Computed values

We ran PBEsol on the (010) surface of Sr2CeIrO6 (P21/c) (11.7 Å film) and found that its near-Fermi-level density of states (DOS, window half-width ≈ 0.2 eV) is 0.414 states/eV per atom, its spin polarization near the Fermi level is -43.75 % and its largest on-site spin moment is 0.416 μB. When Mg<sub>6</sub>Rh<sub>2</sub>Pd (P-3m1) is calculated with MS-B86bl (remark: doubtful: it includes the strain energy of another functional's geometry), the heat of formation is -0.40 eV/atom. When Be<sub>2</sub>H<sub>3</sub>BO<sub>5</sub> (P1) is calculated with optPBE-vdW, the calculated band gap E<sub>g</sub> is 5.67 eV. We ran vdW-DF-C09 on a neutral Ba monovacancy (next to 4 Ir and 4 Sn) in Ba<sub>2</sub>Ir<sub>2</sub>SnSi (P4mm) (24-atom cell, from the pure elements) (remark: doubtful: it includes the strain energy of another functional's geometry) and found that its defect formation enthalpy ΔH<sub>f</sub> is 1.97 eV. When MgCd<sub>4</sub>S<sub>3</sub>Te<sub>2</sub> (I-4m2) is calculated with r2SCAN (remark: doubtful), the reciprocal of the direction-averaged inverse hole effective mass is 0.393 m_e. We ran PET-MAD-S 1.6 (machine-learned potential) on a neutral In-on-Cu antisite in IrCuIn<sub>4</sub> (P4/mmm) (24-atom cell, from the pure elements) and found that its defect formation enthalpy ΔH<sub>f</sub> is 0.37 eV. When a neutral Al-on-In antisite in InAlB<sub>2</sub>N<sub>4</sub> (Pm) (32-atom cell, from the pure elements) is calculated with LAK (remark: doubtful: it includes the strain energy of another functional's geometry), the defect formation enthalpy ΔH<sub>f</sub> is -4.17 eV. When the (110) surface of Cs2BiF6 (Fm-3m) (9.9 Å film) is calculated with PBEsol, the near-Fermi-level density of states (DOS, window half-width ≈ 0.2 eV) is 0.531 states/eV per atom. We ran r2SCAN+rVV10 on FePt12In3 (P4/mmm) and found that its near-Fermi-level density of states (DOS, window half-width ≈ 0.4 eV) is 0.616 states/eV per atom, its spin polarization near the Fermi level is 3.55 % and its largest on-site spin moment is 3.626 μB. We ran r2SCANh on RbNa<sub>2</sub>Ag<sub>3</sub>P<sub>2</sub> (C2/m) and found that its calculated band gap E<sub>g</sub> is 1.25 eV. When Ge substituting for Ga (site 2 of 2) in Ga<sub>2</sub>AlB<sub>2</sub>P<sub>5</sub> (Cm) (1 in 10) is calculated with PBEsol, the substitutional energy is 1.35 eV. When the (100) surface of YTi<sub>2</sub>Rh<sub>2</sub> (I4/mmm) (4.2 Å film) is calculated with PBEsol, the work function Φ is 3.92 eV. When zeta-V<sub>2</sub>O<sub>5</sub> is calculated with r2SCAN, the unit-cell edge length a is 15.45 Å, the length of lattice vector b is 3.565 Å and the cell parameter along the c axis is 10.15 Å. When Rh substituting for Ta in θ-TaN (1 in 18) is calculated with PBEsol, the substitutional energy is 3.73 eV. We ran HSE06 on a (100) thin film of BaAgCuSb<sub>2</sub> (about 7 Å thick (on the ordered crystal's own axes), with Li for the outermost Cu) and found that its calculated band gap E<sub>g</sub> is 0.00 eV. When the (110) surface of Ir<sub>2</sub>ZnGa (P4/mmm) (10.6 Å film) is calculated with PBEsol, the work function Φ is 5.14 eV.